According to r2SCAN, the O-doped (101̄1)[12̄10] symmetric tilt GB in hcp Ru (areal solute density 1/0.66 nm⁻²) (remark: this method missed its lab check) has an E_seg at the most stable segregation site, relative to an interstitial site in bulk Ru (negative if bound) of -0.85 eV.